{"formula": "indium gallium aluminum arsenide (InGa₄AlAs₆)", "sg": "Cm", "xc": "HSE06@PBE", "calculated band gap [eV]": 1.15}